Computed values

Calculations on a Ru atom occupying a Ti lattice site (Ru$_\text{Ti}$) in rutile (TiO$_2$) (charge +3, spin 1/2, about Cs symmetry, nucleus: Ru with 6 O at 1.74 to 2.13 Å, part of the defect and with the most spin) with DFT-HSE06 (remark: transition-metal guests' couplings missed their lab check; the orbital term is left out, and may be large) yield an isotropic ¹⁰¹Ru hyperfine coupling a of 71.1 MHz and an axial ¹⁰¹Ru hyperfine coupling b (A∥ = a + 2b) of 32.1 MHz.

Calculations on a Ru atom occupying a Zn lattice site (Ru$_\text{Zn}$) in ZnO (charge 0, spin 2, about Cs symmetry, nucleus: Ru with 4 O at 2.08 to 2.21 Å, part of the defect and with the most spin) with PBEsol on HSE06 geometries (remark: transition-metal guests' couplings missed their lab check; the orbital term is left out, and may be large) yield an isotropic ¹⁰¹Ru hyperfine coupling a of 41.4 MHz and an axial ¹⁰¹Ru hyperfine coupling b (A∥ = a + 2b) of -7.42 MHz.